DFT results

| Crystal | Symmetry | Case | Functional | Result | experiment |
|---|---|---|---|---|---|
| Mn4HgO5 | I4/m | no spin | PBEsol | density of states within about 0.4 eV of the Fermi level 1.534 states/eV per atom; energy relative to the ferromagnetic start 1347 meV per Mn atom | - |
| Bi$_2$Sb$_2$Se$_3$Te$_3$ | Imm2, no. 44 | - | r2SCAN | volume 30 Å³/atom | - |
| bismuth niobate | P2/c, no. 13 | - | GW (G0W0@r2SCAN) | calculated band gap 3.3 eV | BiNbO4 (phase not stated): band gap 2.6 eV |
| Hf$_2$NbTe$_6$ | P-31c, no. 163 | - | r2SCAN+D3(BJ) | density of states within about 0.4 eV of the Fermi level 0.512 states/eV per atom; energy relative to the P-31m order with 67% unlike pairs 0.336 meV/atom | - |